Ta₃SiS₆ (P6₃/mcm)
functional: r2SCAN
R at λ = 450 nm: 43 %
R at λ = 550 nm: 40 %
R at λ = 633 nm: 38 %
R at λ = 650 nm: 37 %

ordered Ga₀.₄Al₀.₆ (R3̄m)
functional: r2SCAN
R at λ = 450 nm: 93 %
R at λ = 550 nm: 93 %
R at λ = 633 nm: 92 %
R at λ = 650 nm: 92 %